DFT results

| crystal | system | functional | remark | free-surface segregation energy from a substitutional site in bulk Ru (negative if bound) (solute at its most stable site on either fracture surface) [eV] |
|---|---|---|---|---|
| W at the (11-24)[1-100] symmetric tilt grain boundary in hcp Ru | one solute atom per 0.65 nm² | DFT (r2SCAN) | not checked against measurements; the host has moments that may be an artifact | -0.23 |